Calculated properties

Q: What does r2SCAN shifted to the HSE06 gap give for Cu₂Li₃F₇ (Cmc2₁)?
A: The refractive index at 589 nm for light polarized along a is 1.49, the refractive index n along [010] at λ = 589 nm is 1.51 and the c-axis refractive index at 589 nm is 1.55.

Task: estimate the r2SCAN shifted to the HSE06 gap result for BiCmO3 (C2/m).
Answer: 589 nm refractive index along an indicatrix axis inclined at 13° to a 2.34, refractive index (589 nm, 15° from c) 2.38 and refractive index n along [010] at λ = 589 nm 2.41

Q: What does r2SCAN shifted to the HSE06 gap give for Ba₃SiO₈PH (C2)?
A: The refractive index n for 589 nm light polarised nearly normal to the b–c plane is 1.74, the refractive index (589 nm, 3° from c) is 1.76 and the refractive index n along [010] at λ = 589 nm is 1.77.

Task: estimate the r2SCAN+rVV10 shifted to the HSE06 gap result for SnZnK₂Se₄ (I4̄2m).
Answer: no(589 nm) 2.44 and c-axis refractive index at 589 nm 2.76

Task: estimate the r2SCAN shifted to the HSE06 gap + spin-orbit coupling result for Hg₄BiSe₂Cl₅ (P2₁/c).
Answer: refractive index n along [010] at λ = 589 nm 2.45, refractive index (589 nm, 7° from c) 2.56 and refractive index n for 589 nm light polarised nearly normal to the b–c plane 2.70

Q: What does r2SCAN+rVV10 shifted to the HSE06 gap give for C₄H₇N₅O₂ (P2₁/c)?
A: The refractive index (589 nm, 25° from c) is 1.47, the refractive index n along [010] at λ = 589 nm is 1.81 and the 589 nm refractive index along an indicatrix axis inclined at 25° to a is 1.90.

Task: estimate the r2SCAN+rVV10 shifted to the HSE06 gap result for C₁₀H₂₀ClNO₃ (Cc).
Answer: refractive index (589 nm, 6° from c) 1.61, refractive index n for 589 nm light polarised nearly normal to the b–c plane 1.62 and refractive index n along [010] at λ = 589 nm 1.64

Task: estimate the r2SCAN+U shifted to the HSE06 gap result for MnPbO₃ (C2/c).
Answer: 589 nm refractive index along an indicatrix axis inclined at 27° to a 3.05, refractive index n along [010] at λ = 589 nm 3.11 and refractive index (589 nm, 29° from c) 3.37